Crystal  Symmetry  Method  Result  observed
Pb2Cu(OH)4Cl2  P4mm  DFT-HSE06  electronic dielectric constant 3.63; optical refractive index 1.91; Δn 0.116; optical reflectivity at photon energies below Eg 0.097; electronic contribution to the polarizability 20.7 Å³ per formula unit  refractive index = 1.98 (diaboleite, single crystal)
W3Y2Ba6O18  R-3m  DFT-r2SCAN  per-axis rms displacement of Ba atoms from equilibrium at 298 K 0.089 Å; per-axis rms displacement of Y atoms from equilibrium at 298 K 0.060 Å; per-axis rms displacement of W atoms from equilibrium at 298 K 0.058 Å; per-axis rms displacement of O atoms from equilibrium at 298 K 0.103 Å  -